SiP [#160] was studied in r2SCAN+D3(BJ), where its elastic constant C33 equals 33.61 GPa, its elastic constant C44 equals 12.02 GPa and its Poisson's ratio (Hill average) equals 0.202.

Ti₂Ni₄ZnAl [#164] was studied in r2SCAN meta-GGA, where its elastic constant C33 equals 269.1 GPa, its elastic constant C44 equals 38.59 GPa, its Poisson's ratio (Hill average) equals 0.352, its longitudinal speed of sound in a polycrystal equals 5.996 km/s, its transverse speed of sound in a polycrystal equals 2.865 km/s and its elastic Debye temperature equals 407.9 K.

La₂RhPdB₂N₂ [#115] was studied in r2SCAN meta-GGA, where its elastic constant C33 equals 285.8 GPa, its elastic constant C44 equals 68.89 GPa, its Poisson's ratio (Hill average) equals 0.306, its longitudinal speed of sound in a polycrystal equals 5.756 km/s, its transverse speed of sound in a polycrystal equals 3.045 km/s and its elastic Debye temperature equals 418.2 K.

Within DFT (PBEsol), ordered Cd₀.₇₅Zn₀.₂₅S₀.₂₅Se₀.₇₅ [#156] is found to have an elastic constant C33 of 100.3 GPa, an elastic constant C44 of 14.33 GPa, a Poisson's ratio (Hill average) of 0.365, a longitudinal speed of sound in a polycrystal of 3.781 km/s, a transverse speed of sound in a polycrystal of 1.744 km/s and an elastic Debye temperature of 197.7 K.

NaLaIn₂I₆ [#146] was studied in r2SCAN meta-GGA, where its elastic constant C33 equals 14.08 GPa, its elastic constant C44 equals 5.09 GPa, its Poisson's ratio (Hill average) equals 0.372, its longitudinal speed of sound in a polycrystal equals 2.042 km/s, its transverse speed of sound in a polycrystal equals 0.921 km/s and its elastic Debye temperature equals 86.67 K.

Sc2S2Se [R-3m] was studied in DFT-LDA, where its elastic constant C33 equals 51.66 GPa, its elastic constant C44 equals 11.02 GPa and its Poisson's ratio (Hill average) equals 0.264.

β-Ca₃N₂ was studied in r2SCAN meta-GGA, where its elastic constant C33 equals 122.6 GPa, its elastic constant C44 equals 41.10 GPa, its Poisson's ratio (Hill average) equals 0.273, its longitudinal speed of sound in a polycrystal equals 6.989 km/s, its transverse speed of sound in a polycrystal equals 3.906 km/s and its elastic Debye temperature equals 491.7 K.

AuAg₄Zn₄ [#139] was studied in r2SCAN meta-GGA, where its elastic constant C33 equals 107.0 GPa, its elastic constant C44 equals 54.23 GPa, its Poisson's ratio (Hill average) equals 0.413, its longitudinal speed of sound in a polycrystal equals 3.609 km/s, its transverse speed of sound in a polycrystal equals 1.388 km/s and its elastic Debye temperature equals 186.7 K.

Within DFT (PBEsol), NaScW₂O₈ [#164] is found to have an elastic constant C33 of 42.89 GPa, an elastic constant C44 of 7.08 GPa, a median energy of the optical transitions of 7.448 eV, a Poisson's ratio (Hill average) of 0.357, a longitudinal speed of sound in a polycrystal of 3.545 km/s and a transverse speed of sound in a polycrystal of 1.670 km/s.

Within HSE06 hybrid DFT, SnO2 [I-42d] is found to have an elastic constant C33 of 22.11 GPa, an elastic constant C44 of 7.53 GPa, a Poisson's ratio (Hill average) of 0.282, a longitudinal speed of sound in a polycrystal of 2.755 km/s, a transverse speed of sound in a polycrystal of 1.518 km/s and an elastic Debye temperature of 176.4 K. As measured, SnO2 (P42/mnm) has a Poisson's ratio of 0.291 (polycrystal, 293 K). As measured, SnO2 (rutile, P42/mnm) has a longitudinal speed of sound of 6.91 km/s (polycrystal), a transverse speed of sound of 3.84 km/s and a Debye temperature of 563 K.

Nb₃C₂ [#127] was studied in HSE06 hybrid DFT, where its elastic constant C33 equals 485.4 GPa, its elastic constant C44 equals 149.0 GPa, its Poisson's ratio (Hill average) equals 0.266, its longitudinal speed of sound in a polycrystal equals 7.694 km/s, its transverse speed of sound in a polycrystal equals 4.348 km/s and its elastic Debye temperature equals 630.5 K.

VCoGe2 [P4/nmm] was studied in DFT (PBEsol), where its elastic constant C33 equals 252.7 GPa, its elastic constant C44 equals 99.08 GPa, its Poisson's ratio (Hill average) equals 0.262, its longitudinal speed of sound in a polycrystal equals 5.942 km/s, its transverse speed of sound in a polycrystal equals 3.375 km/s and its elastic Debye temperature equals 472.2 K.

Within HSE06 hybrid DFT, Mg₃Al₂S₆ [#146] (lattice fixed to that of Mg₃Al₂Se₆) is found to have an elastic constant C33 of 61.73 GPa, an elastic constant C44 of 19.52 GPa, a Poisson's ratio (Hill average) of 0.189, a longitudinal speed of sound in a polycrystal of 5.593 km/s, a transverse speed of sound in a polycrystal of 3.465 km/s and an elastic Debye temperature of 381.6 K.

CaAg₆Sn₂ [#123] was studied in DFT (PBEsol), where its elastic constant C33 equals 123.1 GPa, its elastic constant C44 equals 26.85 GPa, its Poisson's ratio (Hill average) equals 0.379, its longitudinal speed of sound in a polycrystal equals 3.542 km/s, its transverse speed of sound in a polycrystal equals 1.565 km/s and its elastic Debye temperature equals 191.5 K.

Within DFT (PBEsol), CdBe₃S₃Te [#160] is found to have an elastic constant C33 of 120.1 GPa, an elastic constant C44 of 31.58 GPa, a Poisson's ratio (Hill average) of 0.286, a longitudinal speed of sound in a polycrystal of 5.451 km/s, a transverse speed of sound in a polycrystal of 2.982 km/s and an elastic Debye temperature of 374.2 K.

Within DFT (PBEsol), Ni₂CuIn [#123] is found to have an elastic constant C33 of 214.5 GPa, an elastic constant C44 of 105.7 GPa, a Poisson's ratio (Hill average) of 0.311, a longitudinal speed of sound in a polycrystal of 5.190 km/s, a transverse speed of sound in a polycrystal of 2.715 km/s and an elastic Debye temperature of 386.8 K.

Within DFT-LDA, SbCl3 [P-31m] is found to have an elastic constant C33 of 20.26 GPa, an elastic constant C44 of 4.60 GPa and a Poisson's ratio (Hill average) of 0.313.

Within DFT-LDA, SrCd₂Bi₂ [#164] is found to have an elastic constant C33 of 63.91 GPa, an elastic constant C44 of 6.88 GPa, a Poisson's ratio (Hill average) of 0.364, a longitudinal speed of sound in a polycrystal of 2.779 km/s, a transverse speed of sound in a polycrystal of 1.284 km/s and an elastic Debye temperature of 138.0 K.

Within DFT (PBEsol), Hf4Ru3Zn [P4/mmm] (on the lattice of Hf4Fe3Zn) is found to have an elastic constant C33 of 347.6 GPa, an elastic constant C44 of 109.8 GPa, a Poisson's ratio (Hill average) of 0.307, a longitudinal speed of sound in a polycrystal of 5.245 km/s, a transverse speed of sound in a polycrystal of 2.766 km/s and an elastic Debye temperature of 369.3 K.

ScTiNi4Al2 [P-6m2] was studied in r2SCAN meta-GGA, where its elastic constant C33 equals 209.7 GPa, its elastic constant C44 equals 40.15 GPa, its Poisson's ratio (Hill average) equals 0.336, its longitudinal speed of sound in a polycrystal equals 6.124 km/s, its transverse speed of sound in a polycrystal equals 3.045 km/s and its elastic Debye temperature equals 425.0 K.

ordered Ge₀.₂Si₀.₈ [#141] was studied in DFT (PBEsol), where its elastic constant C33 equals 148.6 GPa, its elastic constant C44 equals 71.73 GPa, its Poisson's ratio (Hill average) equals 0.225, its Vickers hardness (empirical estimate) equals 9.018 GPa, its longitudinal speed of sound in a polycrystal equals 7.500 km/s and its transverse speed of sound in a polycrystal equals 4.466 km/s. When Ge0.2Si0.8 (alloy, Fd-3m) is measured, the Poisson's ratio is 0.235 (polycrystal, n-type, ball milled and hot pressed) and the nanoindentation hardness is 13.7 GPa (polycrystal, n-type, spark plasma sintered).

Within DFT-LDA, ordered Ba₀.₅Sr₀.₅SeO₄ [#164] is found to have an elastic constant C33 of 97.32 GPa, an elastic constant C44 of 22.07 GPa, a Poisson's ratio (Hill average) of 0.377, a longitudinal speed of sound in a polycrystal of 4.583 km/s, a transverse speed of sound in a polycrystal of 2.034 km/s and an elastic Debye temperature of 262.6 K.

Within HSE06 hybrid DFT, Mo₄AlGeC₂ [#187] (lattice fixed to that of Nb₄AlGeC₂) is found to have an elastic constant C33 of 258.2 GPa, an elastic constant C44 of 73.92 GPa, a Poisson's ratio (Hill average) of 0.271, a longitudinal speed of sound in a polycrystal of 5.829 km/s, a transverse speed of sound in a polycrystal of 3.265 km/s and an elastic Debye temperature of 446.2 K.

Within r2SCAN meta-GGA, Mg₂PdH₄ [#139] is found to have an elastic constant C33 of 184.1 GPa, an elastic constant C44 of 35.08 GPa, a Poisson's ratio (Hill average) of 0.276, a longitudinal speed of sound in a polycrystal of 5.536 km/s, a transverse speed of sound in a polycrystal of 3.080 km/s and an elastic Debye temperature of 490.1 K.